Calculated properties

Crystal	System	Functional	Remark	¹¹⁵In isotropic hyperfine constant [MHz]	Axial hyperfine parameter b for indium-115 (with A∥ = a + 2b) [MHz]
bixbyite In2O3	complex formed by substitutional nitrogen on the oxygen site and substitutional aluminum on the indium site (NO–AlIn), charge 0, spin 1/2, on the In site with 6 O at a mean 2.18 Å, about C1 symmetry, nucleus: In with 1 N at 2.16 Å and 5 O at 2.16 to 2.24 Å, 2.16 Å from the atom with the most spin	HSE	the isotropic part lacks core polarization	-202	-1.67
InP	complex formed by a phosphorus-on-indium antisite defect and substitutional magnesium on the indium site (PIn–MgIn), charge 0, spin 1/2, about C1 symmetry, nucleus: In with 4 P at 2.55 to 2.60 Å, 6.38 Å from the atom with the most spin	DD-PBE0 on HSE06 geometries	rough, as it's sensitive to the k-mesh; the isotropic part lacks core polarization	77.4	3.93